{"compound": "Al2Ga2InPAs4", "space_group": "#8", "method": "GGA-PBE", "electron effective mass m* [m_e]": 0.06}
{"compound": "rock-salt LiCl", "space_group": "Fm-3m", "method": "revPBE+D3(BJ)", "largest normal-mode wavenumber at the simulation cell's Brillouin-zone center [1/cm]": 281.2}
{"compound": "YTiGe", "space_group": "P4/nmm", "system": "neutral Y vacancy, 24-atom cell", "method": "rev-vdW-DF2", "electronic density of states near the Fermi level (within about 0.4 eV) [states/eV per atom]": 1.131}
{"compound": "WMoTe4", "space_group": "Pmmn", "method": "optB88-vdW", "calculated energy gap [eV]": 0.81}
{"compound": "CoIrSi2", "space_group": "#4", "method": "MACE-MPA-0+D3(BJ) (machine-learned potential)", "mean atomic volume [Å3/atom]": 11.8}
{"compound": "vacancy-ordered double perovskite cesium hexachlorostannate(111) slab", "system": "thickness t = 18.6 Å", "method": "PBEsol+D3(BJ)", "VBM depth below vacuum [eV]": 6.78}
{"compound": "SnSiS2Se2", "space_group": "#6", "system": "neutral vacant S site (next to 1 Si and 2 Sn), 24-atom host supercell, chemical potentials taken from the elemental phases", "method": "LAK", "remark": "doubtful: it includes the strain energy of another functional's geometry", "energy of formation [eV]": 1.59}
{"compound": "Sc2Se2Te", "system": "neutral vacant Te site in a sheet, 35 atoms/cell", "method": "GGA-PBE", "vertical distance between the top and bottom atoms [angstrom]": 6.488, "mean outward relaxation of the nearest neighbours around the defect [angstrom]": 0.197, "displacement d_max of the most displaced host atom [angstrom]": 0.201}